Computed values

Cd1 Ge1 O4 Zn1 (space group Cm, monoclinic), neutral vacant Ge site (6-fold site), 28-atom supercell by PBE0 => calculated electronic gap between occupied and empty levels 1.916 eV, total magnetization of the cell 4 μ_B, maximum site-projected spin moment 0.837 μ_B
In5 Ir1 Rh4 (space group P4/mmm, tetragonal) by GGA-PBEsol => ΔH$_{f}$ -0.4 eV per atom
(110)-oriented Rh3 Sc1 Y2 surface (space group P4/mmm, tetragonal), 9.3 Å thin film by MS1 => E$_{vac}$ − E$_{F}$ 3.6 eV
Ru1 Zr4 (space group P$\bar{1}$, triclinic) by GGA-PBEsol => density of electronic states g(E) within roughly 0.4 eV on either side of the Fermi level 1.060 states/eV per atom, Voigt–Reuss–Hill shear modulus 49.49 GPa, aggregate Young's modulus Y (VRH) 130.5 GPa, isotropic Poisson ratio (VRH) 0.318, longitudinal wave speed c$_{L}$ in a polycrystal 4.891 km s⁻¹, v$_{t}$ (polycrystal) 2.525 km s⁻¹
(100)-oriented Cu1 Pt1 W1 surface (space group P4/nmm, tetragonal), 6.9 Å thin film by r2SCAN+rVV10 => density of electronic states g(E) within roughly 0.2 eV on either side of the Fermi level 0.624 states/eV per atom
Al1 C2 Nb4 (space group Cmcm, orthorhombic), In-on-Al substitution, 1/4 substitution by r2SCAN+D3(BJ)-ATM+SOC => density of electronic states g(E) within roughly 0.4 eV on either side of the Fermi level 0.417 states/eV per atom
As1 Cu1 O2 (space group P$\bar{1}$, triclinic), two-dimensional crystal, layer count 1 by LDA+U => VBM depth below vacuum 5.1 eV
Co1 Ni1 Pt2 (space group I4/mmm, tetragonal) by DFT-LDA => net magnetic moment μ 0.8 μ_B/atom